SevenNet-l3i5 (machine-learned potential) run on Mn2CoGe [F-43m, no. 216], at 16 GPa finished: volume = 11 Å³ per atom
MACE-MPA-0 (machine-learned potential) run on MnCr2SnSe6 [R3, no. 146] (remark: without LO-TO splitting) finished: highest zone-center phonon = 195 cm⁻¹